Simulation summary

Al3InO4 (space group Amm2) was studied in SG4, where its direction-averaged hole mass m_h (harmonic mean) equals 0.947 m0 and its frequency of the highest optical mode at Γ in the computed cell equals 700.7 1/cm. Rb2TeCl4I2 (space group I4/m) was studied in TASK, where its direction-averaged hole mass m_h (harmonic mean) equals 1.481 m0. Within r2SCAN, Li5CuO4 (space group C2/m) (remark: doubtful) is found to have a direction-averaged hole mass m_h (harmonic mean) of 3.315 m0. Within BEEF-vdW, trigonal Pt₃NiO₈ (space group P3̄m1, No. 164) (remark: doubtful: it relaxed to a cell whose proportions differ from the given one's by over 8%) is found to have a direction-averaged hole mass m_h (harmonic mean) of 2.912 m0, a frequency of the highest optical mode at Γ in the computed cell of 574.6 1/cm and an alloy formation enthalpy from the P3̄m1 parent compounds NiO₂ and PtO₂ of 11.60 meV atom⁻¹. monoclinic Bi₂Sb₂SeTe₅ (space group P2/m, No. 10) was studied in HLE16, where its direction-averaged hole mass m_h (harmonic mean) equals 0.202 m0 and its 50th-percentile optical transition energy equals 2.211 eV. monoclinic TaCuSrS₄ (space group P2₁/m, No. 11) was studied in r2SCAN (remark: doubtful), where its direction-averaged hole mass m_h (harmonic mean) equals 2.432 m0. Bi3InTe6 (space group Cmc21) was studied in PBEsol (remark: doubtful: the gap is so narrow that the bands may be inverted), where its direction-averaged hole mass m_h (harmonic mean) equals 0.331 m0. Within r2SCAN, rhombohedral RhNiCoPdO₆ (space group R3, No. 146) (remark: doubtful: the gap is so narrow that the bands may be inverted) is found to have a direction-averaged hole mass m_h (harmonic mean) of 1.986 m0. rhombohedral CaSrNI (space group R3̄m, No. 166) was studied in PBEsol+D3(BJ), where its direction-averaged hole mass m_h (harmonic mean) equals 3.631 m0. monoclinic ZnCu₂SiS₃Se (space group Cm, No. 8) was studied in PBEsol, where its direction-averaged hole mass m_h (harmonic mean) equals 0.451 m0, its VRH shear modulus G equals 35.38 GPa, its polycrystalline Young's modulus (Hill) equals 93.45 GPa, its Hill-averaged Poisson ratio equals 0.321 and its v_L (polycrystal) equals 5.462 km/s. Within HLE17, monoclinic AuK₄Br₂Cl (space group P2/m, No. 10) (remark: doubtful) is found to have a direction-averaged hole mass m_h (harmonic mean) of 2.542 m0. Within TASK, orthorhombic SnHf₂SiO₈ (space group Imm2, No. 44) is found to have a direction-averaged hole mass m_h (harmonic mean) of 1.535 m0. TlGeF2Br (space group P21/m) was studied in r2SCAN+rVV10, where its direction-averaged hole mass m_h (harmonic mean) equals 0.812 m0. A free-standing 2D crystal of rhombohedral cadmium(II) bromide (space group R3̄m, No. 166) (3 layers) was studied in MVS (remark: doubtful), where its direction-averaged hole mass m_h (harmonic mean) equals 1.720 m0. Within PBEsol, monoclinic CdLi₂SiTeSe₃ (space group Cm, No. 8) is found to have a direction-averaged hole mass m_h (harmonic mean) of 0.906 m0, a VRH shear modulus G of 13.67 GPa, a polycrystalline Young's modulus (Hill) of 36.34 GPa, a frequency of the highest optical mode at Γ in the computed cell of 425.8 1/cm, an alloy formation enthalpy from the I4̄2m parent compounds Li₂CdSiSe₄ and Li₂CdSiTe₄ of 5.346 meV atom⁻¹ and a Hill-averaged Poisson ratio of 0.329. Sc3InGaN5 (space group Imm2) was studied in MS0 (remark: doubtful), where its direction-averaged hole mass m_h (harmonic mean) equals 0.520 m0.